crystal	space group	case	functional	result
monoclinic GaAlS3	Cc	-	r2SCAN	lattice constant a 11.27 Å; lattice constant b 6.469 Å; lattice constant c 7.033 Å; density 2.925 g/cm³; mean distance to the nearest neighbour 2.230 Å; β of the conventional cell 121.3 °
cubic ZrIrCoAl	F-43m	-	mBEEF	net moment 0.25 μB per atom
trigonal Ti4S5Te3	P3m1	in the unit cell of Sn4S5Te3	rVV10	lowest optical phonon at the zone centre (negative if imaginary) -155.2 cm⁻¹
tetragonal Ti2Si	I4/mcm	-	r2SCAN	density 4.443 g/cm³; mean distance to the nearest neighbour 2.573 Å; lattice constant a 6.134 Å; lattice constant c 4.920 Å; shortest distance from Ti to another atom 2.629 Å